compound  space group  system  functional  remark  result  expt.
chalcopyrite BCuSe₂  -  substitutional iron impurity at the boron site, 1 of 10 replaced  DFT-HSE06  doubtful  computed widest band gap in the vicinity of the Fermi level 1.032 eV  -
Cu₂S₂SiTe₂Zn  C2, no. 5  substitutional selenium impurity at the tellurium site, 1 of 8 replaced  BEEF-vdW  -  computed widest band gap in the vicinity of the Fermi level 0.800 eV; computed energy gap between occupied and unoccupied states 0.800 eV  -
Li2O  Fm-3m  Ge substituting for O, 1 in 16  DFT-HSE06  -  computed widest band gap in the vicinity of the Fermi level 2.214 eV; net magnetic moment of the simulation cell (spin only) 2 μ_B; max. atomic spin moment ms 0.715 μ_B  undoped Li2O (Fm-3m): band gap 8.0 eV (single crystal)
Ca₂LaO₆Ru  Pc, no. 7  substitutional sulfur impurity at the oxygen site (site 4 of 6), 1 of 24 replaced  DFT-r2SCAN  not the ground state  net magnetic moment of the simulation cell (spin only) 12 μ_B; max. atomic spin moment ms 1.796 μ_B  -
CaCu₂Si  R-3m, no. 166  (11-20) face, 6.1 Å thick film  DFT-r2SCAN  -  surface formation energy 1.25 J m-2  -
GeNiSr₂  R3m, no. 160  substitutional zinc impurity at the germanium site, 1 of 7 replaced  DFT-PBEsol  -  electronic density of states near the Fermi level (within about 0.4 eV) 0.828 states/eV per atom  -
CrPt₄V₃  I4/mmm, no. 139  -  DFT-r2SCAN  doubtful  formation energy -0.58 eV atom⁻¹  -
Ta₈Ti  I4/mmm, no. 139  (100) face, 9.8 Å thick film  r²SCAN+SOC  doubtful: it includes the strain energy of another functional's geometry  surface formation energy 2.69 J m-2  -